Q: What does HSE06 hybrid DFT give for WC-type NbN (at a pressure of 1.5 GPa) (remark: doubtful: it includes the strain energy of another functional's geometry)?
A: The enthalpy difference with respect to the P63/mmc structure is -275.9 meV atom⁻¹.